We ran GGA-PBEsol on CoMnV2 [P4/mmm] and found that its average volume per atom is 11.5 Å^3/atom.
When Al3NO3 [R-3m] is calculated with GGA-PBE, the ρ is 3.617 g/cc, the mean NN distance is 1.867 Å, the a-axis lattice constant is 5.677 Å, the lattice parameter c is 14.11 Å and the mean first-shell distance ⟨R⟩ for the Al site is 1.933 Å. In experiments on Al3NO3 (cubic, Fd-3m), the density is 3.78 g/cm³ (calculated from lattice parameter).
When double perovskite IrLaBa2O6 [R-3] (+2.4% biaxial strain parallel to (0001)) is calculated with PET-OMat-S (machine-learned potential), the average volume per atom is 16.5 Å^3/atom.
When MoTiLi2O6 [Pmm2] is calculated with r²SCAN, the calculated min. direct gap is 2.099 eV.